First-principles data

amorphous In-Ga oxide (In:Ga = 2:1), Ga atom (bonded to 4 O; 3.39 Å from the defect) at an O vacancy (charge +2; the missing O was bonded to 2 In and 2 Ga; nearest metals In at 1.8 Å, Ga at 2.1 Å, In at 2.2 Å, Ga at 2.6 Å and Ga at 3.4 Å)
functional: r2SCAN
remark: not checked against measurements; a learned potential made the glass; includes a lasting rearrangement of the glass; without the cell's charged background, about 0.2 eV higher per unit of positive charge; with the core hole its sign may differ
initial-state Ga 1s core-level binding energy shift relative to the Ga average in the defect-free film: 0.38 eV
Ga 1s BE shift (initial state only, same atom, defective minus pristine): 0.28 eV

amorphous indium gallium zinc oxide with an atomic ratio of In:Ga:Zn = 1:2:1, Ga atom (bonded to 4 O; 3.40 Å from the defect) (the higher in shift of 2 such) at an O vacancy (charge +2; the missing O was bonded to 1 In, 1 Ga and 1 Zn; nearest metals Ga at 1.9 Å, Zn at 2.1 Å, In at 3.0 Å, In at 3.1 Å and In at 3.4 Å)
functional: r2SCAN
remark: not checked against measurements; a learned potential made the glass; the structure isn't a minimum in HSE06; includes a lasting rearrangement of the glass; without the cell's charged background, about 0.2 eV higher per unit of positive charge; with the core hole its sign may differ
initial-state Ga 1s core-level binding energy shift relative to the Ga average in the defect-free film: 0.53 eV
Ga 1s BE shift (initial state only, same atom, defective minus pristine): 0.58 eV

amorphous form of Ga₂O₃, Ga atom (bonded to 4 O; 2.43 Å from the defect) at an O vacancy holding two H (charge +2; as one H on metal and a hydroxyl; the missing O was bonded to 3 Ga; nearest metals Ga at 1.8 Å, Ga at 1.9 Å, Ga at 2.3 Å, Ga at 3.0 Å and Ga at 3.7 Å)
functional: r2SCAN
remark: not checked against measurements; a learned potential made the glass; without the cell's charged background, about 0.2 eV higher per unit of positive charge; with the core hole its sign may differ
initial-state Ga 1s core-level binding energy shift relative to the Ga average in the defect-free film: 0.49 eV
Ga 1s BE shift (initial state only, same atom, defective minus pristine): 0.59 eV

amorphous indium gallium oxide with an atomic In:Ga ratio of 1:5, Ga atom (neighbours O at 1.84, 1.85, 1.87 and 1.89 Å; nearest metal Ga at 3.17 Å; 3.3 Å from the defect) at interstitial H (charge +1; as a hydroxyl; nearest metals Ga at 2.4 Å, Ga at 2.5 Å, Ga at 2.6 Å, Ga at 2.8 Å and Ga at 3.1 Å)
functional: r2SCAN
remark: not checked against measurements; a learned potential made the glass; includes a lasting rearrangement of the glass; without the cell's charged background, about 0.2 eV higher per unit of positive charge; with the core hole its sign may differ
initial-state Ga 1s core-level binding energy shift relative to the Ga average in the defect-free film: 0.01 eV
Ga 1s BE shift (initial state only, same atom, defective minus pristine): -0.33 eV